At the r²SCAN+SOC level, MoFe2 in Fd-3m shows a spin magnetisation of 1.57 T.